First-principles data

With MACE-MPA-0 (machine-learned potential), we obtain for Sr2Al2O5 [Immm] a heat of formation of -2.85 eV per atom.
With r2SCAN, we obtain for HfTiAsSb [P3m1, #156] (P3m1 order with 25% unlike pairs) a heat of formation of -0.80 eV per atom.
With vdW-DF-C09, we obtain for Cd2GeO4 [I4/mmm] a heat of formation of -1.28 eV per atom.
With r2SCAN, we obtain for Ga4Bi2SeS [I-4m2] a heat of formation of -0.13 eV per atom.
With AM05, we obtain for LaGa [Pm-3m] a heat of formation of -0.56 eV per atom.
Calculations on PdGaSn [R3m, #160] with PBEsol yield a heat of formation of -0.28 eV per atom.
Calculations on CrSn4C5 [P3m1] with PBEsol yield a heat of formation of 0.81 eV per atom.
Calculations on In5GaN3As3 [Cm, #8] with r2SCAN yield a heat of formation of -0.10 eV per atom.
Calculations on Mg2Pt3Si [R-3m, #166] with PET-OMat-S (machine-learned potential) yield a heat of formation of -0.81 eV per atom.
Calculations on Hf3Au3Zn3Al2Ga [P-1, #2] with PET-OMat-S (machine-learned potential) yield a heat of formation of -0.38 eV per atom.
With MACE-MPA-0 (machine-learned potential), we obtain for B5NAs2Sb2 [R3m] a heat of formation of 0.41 eV per atom.
Calculations on MgZn7S4Se4 [P3m1, #156] with r2SCAN yield a heat of formation of -0.98 eV per atom.